Simulation summary

- Pt$_{2}$SnS$_{6}$ (P$\bar{3}$m1, No. 164), neutral $\mathrm{V_{S}}$ center (site 3 of 3), vs. pure elements, 36 atoms/cell: SevenNet-0+D3(BJ) (machine-learned potential) formation energy 1.02 eV
- SnTaS$_{2}$ (P6$_{3}$/mmc, No. 194), neutral $\mathrm{V_{Sn}}$ center, vs. pure elements, 32 atoms/cell: PET-MAD-S 1.6 (machine-learned potential) formation energy 0.67 eV
- In2GaAlO6 (P-6m2), neutral In vacancy, 30-atom supercell, elemental reference states: PBEsol+D3(BJ) (remark: doubtful: it includes the strain energy of another functional's geometry) formation energy 9.49 eV
- In$_{2}$GeSiO$_{7}$ (Cm, No. 8), neutral $\mathrm{V_{O}}$ center (site 3 of 5), vs. pure elements, 33 atoms/cell: DFT-PBEsol formation energy 3.92 eV